Computed values

We ran harmonic transition-state theory on optB88-vdW//rev-vdW-DF2 on Ta(NH$_{3}$)F$_{5}$* → TaF$_{5}$* + NH$_{3}$* on the N-terminated ε-TaN(10$\bar{1}$1) surface (remark: the same calculation in rev-vdW-DF2 missed its lab check on barriers) and found that its log10 of the forward rate constant in s⁻¹ (200 °C) is 6.1, its log10 of the forward rate constant in s⁻¹ (300 °C) is 7.6, its log10 of the forward rate constant in s⁻¹ (400 °C) is 8.7 and its log10 of the backward rate constant in s⁻¹ (300 °C, per site at unit coverages) is 2.8. We ran harmonic transition-state theory on rev-vdW-DF2 on Al(CH$_{3}$CH(CH$_{2}$)CH$_{3}$)(Cp)_ads → Al(Cp)_ads + CH$_{3}$CH(CH$_{2}$)CH$_{3}$_ads on RhAl(110) (Al/Rh termination, Cp = cyclopentadienyl) (remark: this method missed its lab check on barriers; an adsorbate's ring lies on the surface, and has nearly left its metal) and found that its log10 of the forward rate constant in s⁻¹ (200 °C) is 2.8, its log10 of the forward rate constant in s⁻¹ (300 °C) is 4.8 and its log10 of the forward rate constant in s⁻¹ (400 °C) is 6.2. When the reaction Al(CH3CH(CH2)CH3)(Cp)* → Al(Cp)* + CH3CH(CH2)CH3* on Al-terminated γ-TiAl(110) is calculated with harmonic transition-state theory on rev-vdW-DF2 (remark: this method missed its lab check on barriers; no saddle, as the path falls straight to the products), the log10 of the forward rate constant in s⁻¹ (200 °C) is 10.6, the log10 of the forward rate constant in s⁻¹ (300 °C) is 10.9, the log10 of the forward rate constant in s⁻¹ (400 °C) is 11.1 and the log10 of the backward rate constant in s⁻¹ (300 °C, per site at unit coverages) is 10.2. When N$_{2}$H$_{4}$* → NH$_{2}$NH* + H* on Cp-precovered Rh(111) (1.9 Cp/nm²) (lateral cell area: 1.57 nm²) is calculated with harmonic transition-state theory on optB88-vdW//rev-vdW-DF2 (remark: the same calculation in rev-vdW-DF2 missed its lab check on clean surfaces' barriers), the log10 of the forward rate constant in s⁻¹ (200 °C) is 4.8, the log10 of the forward rate constant in s⁻¹ (300 °C) is 6.0, the log10 of the forward rate constant in s⁻¹ (400 °C) is 6.9 and the log10 of the backward rate constant in s⁻¹ (300 °C, per site at unit coverages) is 3.6.